chalcopyrite silver aluminum ditelluride | r2SCAN+rVV10 and r2SCAN | directionally averaged high-frequency permittivity: 7.62